When Al1 Sb1 Te1 Zn1 (Pmm2, #25) is calculated with G0W0@HSE06, the least direct gap by G0W0 from HSE06 is 1.91 eV and the excess of the least direct gap over the band gap by G0W0 from HSE06 is 0.19 eV.
When Ba2 F2 Te1 (I4/mmm, #139) is calculated with G0W0@HSE06, the least direct gap by G0W0 from HSE06 is 4.32 eV and the excess of the least direct gap over the band gap by G0W0 from HSE06 is 0.03 eV.
We ran G0W0@HSE06 on ordered In0.75Al0.25N (Cm, #8) and found that its least direct gap by G0W0 from HSE06 is 1.82 eV and its excess of the least direct gap over the band gap by G0W0 from HSE06 is 0.00 eV.